Simulation summary

GeSn3C4 (space group Pmm2) was studied in r2SCAN+rVV10, where its mean atomic volume equals 15.6 Å3/atom.
Within MACE-MPA-0 (machine-learned potential), Nb3 O8 Ti1 (space group P2/m) (+0.75% uniaxial strain parallel to [001]) is found to have a mean atomic volume of 11.9 Å3/atom.